r2SCAN predicts that AcCuOTe (space group P4/nmm) has a calculated energy band gap of 1.48 eV.
HSE06 predicts that LaPdZn₂Si (space group Imm2) has a calculated energy band gap of 0.00 eV.
HSE06 gives SiC (space group P6̄m2) (under uniaxial strain of -1% in the [112̄0] direction) a calculated energy band gap of 2.64 eV. Measurements on unstrained SiC (4H, P63mc) find a band gap of 3.27 eV.
HSE06 predicts that Mg₂RuSn (space group P6₃/mmc) (at the lattice parameters of Mg₂RuGa) has a calculated energy band gap of 0.00 eV.